Calculated properties

Task: estimate the WC result for MgZn4HgSe4Te2 (space group Cm) (remark: doubtful: it includes the strain energy of another functional's geometry).
Answer: excess enthalpy over a mechanical mixture of P31m MgZn5Se4Te2 and P31m MgHg5Se4Te2 5.031 meV per atom